{"compound": "orthorhombic perovskite BaHfS₃ (001)", "system": "3.5 Å film", "method": "PET-OMat-S (machine-learned potential)", "surface formation energy [J/m^2]": 0.82}